r²SCAN+rVV10 run on ClF3 adsorbed on bare monoclinic HfO2(001), coverage 0.95 per nm², reacted: split into FCl (on O) and 2 × F (on Hf), 2 Cl-F bonds opened (remark: the surface is metastable, as it has a lower form) finished: net Bader charge on the adsorbate's original atoms = -0.87 e, adsorbate-induced shift of the vacuum level = 0.42 eV